Calculated properties

Within r²SCAN, the Ti2AgCu3(11-20) surface (P3m1) (5.4-Å-thick slab) is found to have a D(E) averaged from about 0.2 eV below to about 0.2 eV above EF of 0.826 states/eV per atom.